DFT results

## Au9 Pd1 Pt2 in P4/mmm
r²SCAN results
wavelength at the reflectance minimum: 520 nm
reflectance at the dip: 50 %